{"formula": "Na₂MnScSe₄", "sg": "#10", "xc": "r²SCAN + spin-orbit coupling", "orbital moments (spins along [−0.90 0 1], Mn) [μB]": 0.021, "orbital moments (spins along [1 0 0.83], Mn) [μB]": 0.022}
{"formula": "CuGaTeSe", "sg": "#160", "xc": "r²SCAN+rVV10", "rms displacement along one axis at 0 K (Cu) [Å]": 0.051, "rms displacement along one axis at 0 K (Ga) [Å]": 0.047, "rms displacement along one axis at 0 K (Te) [Å]": 0.040, "rms displacement along one axis at 0 K (Se) [Å]": 0.044}